Computed values

According to AM05, monoclinic Mg1 Se2 Si1 Te2 Tl2 in C2 has a CBM effective mass of 0.29 m₀.
According to GGA-PBEsol, Au3Al3Se5S in Cm (remark: doubtful) has a CBM effective mass of 0.30 m₀.
According to mBEEF, monoclinic ordered Hf$_{0.75}$Ti$_{0.25}$S$_{1.25}$Se$_{0.75}$ in Cm has a CBM effective mass of 0.76 m₀.
According to HSE06+D3, a sheet of TeSe2 in C2/m (4 layers) has a CBM effective mass of 0.24 m₀.
At the LDA+U level, a 2D sheet of triclinic Cr1 F6 Ge2 in P$\bar{1}$ (number of layers: 1) (remark: doubtful) shows a CBM effective mass of 2.79 m₀.
At the HSE12 level, a 2D sheet of monoclinic Ga6 S1 Se1 Te4 in Cm (number of layers: 1) shows a CBM effective mass of 0.34 m₀.
According to HSEsol, triclinic Cs1 Pb1 Se3 in P$\bar{1}$ has a CBM effective mass of 0.47 m₀.
At the r²SCAN level, trigonal H1 K1 Na1 P1 in P3m1 shows a CBM effective mass of 0.31 m₀.
According to optPBE-vdW, rhombohedral Br4 H4 Hf4 S3 Te1 in R3m has a CBM effective mass of 0.77 m₀.
According to HSE06, orthorhombic ordered Al$_{0.4}$Ga$_{0.6}$P in Imm2 (remark: doubtful) has a CBM effective mass of 0.34 m₀.
At the rev-vdW-DF2 level, a 2D sheet of triclinic Au1 Br1 Ga1 I3 in P1 (number of layers: 1) (remark: doubtful) shows a CBM effective mass of 1.40 m₀.
According to r²SCAN+D3(BJ), orange HgI$_2$ in I4$_1$/amd has a CBM effective mass of 0.23 m₀. As measured, HgI2 (phase not stated) has an electron mass of 0.36 m_e (in the basal plane, polaron mass, at 5 K or lower, cyclotron resonance).
According to rVV10, a 2D sheet of tetragonal Ag2 Se4 W1 in I$\bar{4}$2m (N = 2 layers) has a CBM effective mass of 0.63 m₀.
At the LDA level, a sheet of PbGeI4 in C2/m (1 layer) shows a CBM effective mass of 0.24 m₀.
At the HSE03 level, rhombohedral S1 Sb2 Se2 in R3m shows a CBM effective mass of 0.19 m₀.
According to r²SCAN+D3(BJ), triclinic ordered Sn$_{0.5}$Ge$_{0.5}$SSe in P1 (remark: doubtful) has a CBM effective mass of 0.39 m₀.
At the HSE06+D3(BJ) level, a sheet of Ge3As2P in C2/m (2 layers) shows a CBM effective mass of 0.28 m₀.
According to GGA-PBEsol, monoclinic Ag2 Cu1 Fr1 S1 Te1 in Cm has a CBM effective mass of 0.47 m₀.
At the r²SCAN level, monoclinic Al2 As1 B2 Ga2 P5 in C2 (remark: doubtful) shows a CBM effective mass of 0.35 m₀.
According to HISS, tetragonal Ag1 La1 O1 Se1 in P4/nmm has a CBM effective mass of 0.30 m₀.
At the HSE06 level, monoclinic Li3 O3 P1 S1 in Cm shows a CBM effective mass of 0.62 m₀.
At the WC level, tetragonal ordered ZnGe$_{0.5}$Si$_{0.5}$As$_2$ in I$\bar{4}$ shows a CBM effective mass of 0.04 m₀.
According to r²SCAN, tetragonal Pb4 Sn1 Te5 in I4/mmm has a CBM effective mass of 0.15 m₀.
At the r²SCAN+D3(BJ) level, RbGaPH in P3m1 shows a CBM effective mass of 0.17 m₀.
At the mBJ level, monoclinic Al1 Ca1 F1 Ge1 O4 in C2/c shows a CBM effective mass of 0.52 m₀.
According to r²SCAN, CsKPb2Br6 in Amm2 has a CBM effective mass of 0.64 m₀.
At the GGA-PBEsol level, triclinic ordered Sr$_{0.5}$Ca$_{0.5}$Ge$_2$O$_5$ in P1 shows a CBM effective mass of 0.33 m₀.
According to r²SCAN, CaBiS2Cl in C2/m has a CBM effective mass of 0.41 m₀.
According to r²SCAN+D3(BJ), a 2D sheet of monoclinic Hf2 Se6 Zr1 in C2/m (number of layers: 1) (remark: doubtful) has a CBM effective mass of 0.39 m₀.
At the GGA-PBEsol level, monoclinic ordered LiGaSe$_{0.5}$Te$_{1.5}$ in C2 (remark: doubtful) shows a CBM effective mass of 0.22 m₀.
At the r²SCAN+D4 level, monoclinic ordered Ba$_{0.2}$Sr$_{0.8}$O in C2/m (remark: doubtful) shows a CBM effective mass of 0.53 m₀.
According to MS2, orthorhombic ordered Mg$_{0.5}$Zn$_{0.5}$In$_2$SiN$_4$ in Amm2 has a CBM effective mass of 0.16 m₀.